Computed values

Within HSE06 with r²SCAN's spin-orbit shift, a bilayer with ZrNI on top of MoSSe is found to have a computed Eg(MoSSe) of 1.94 eV and a computed Eg(ZrNI) of 1.17 eV. Within r²SCAN+rVV10, C2/m Pt3Si(110) on P63/mmc Ru(0001) is found to have an interface separation energy of 4.56 J/m2, a shortest nearest-neighbor distance across the interface of 2.55 angstrom and a CPD of 0.388 eV.